First-principles data

Compound  Case  Method  Remark  Result
hydroxylated α-Al2O3(0001) termination with 15.3 μ-OH/nm²  C atom (in a molecule with no bond to the surface; bonded to O and Ru; one of 3 alike) of intact adsorbed tricarbonyl(1,3-cyclohexadiene)ruthenium, surface concentration Γ = 0.73 nm⁻²  r²SCAN on r²SCAN+rVV10 geometries  -  net Bader charge of the carbon atom in the ground state 0.97 e; highest minus lowest initial-state C 1s core-level shift (CLS) among like atoms 0.06 eV
bare monoclinic-phase HfO2 (001) substrate  C atom (bonded to 3 H and Si; one of 2 alike) of intact adsorbed SiMe2(NMe2)2, surface concentration Γ = 0.95 nm⁻²  r²SCAN on r²SCAN+rVV10 geometries  the surface is metastable, as it has a lower form; a bond of the surface opens  net Bader charge of the carbon atom in the ground state -0.78 e; Bader charge of C with the core hole (hole charge included) -1.41 e; extra electrons in the adsorbate's Bader volumes with the core hole relative to the ground state (overestimate of charge transfer) 0.09; highest minus lowest initial-state C 1s core-level shift (CLS) among like atoms 0.18 eV
OH- and H-passivated Si(100)-2×1 (one of each per dimer, OH lining one side of the row and H the other)  C atom (bonded to 3 H and N; one of 4 alike) of intact adsorbed Hf(NEtMe)4, surface concentration Γ = 0.42 nm⁻²  r²SCAN on r²SCAN+rVV10 geometries  the surface is metastable, as it has a lower form; at best metastable, as a reacted form is lower  net Bader charge of the carbon atom in the ground state 0.29 e; Bader charge of C with the core hole (hole charge included) -0.77 e; extra electrons in the adsorbate's Bader volumes with the core hole relative to the ground state (overestimate of charge transfer) 0.10; highest minus lowest initial-state C 1s core-level shift (CLS) among like atoms 0.55 eV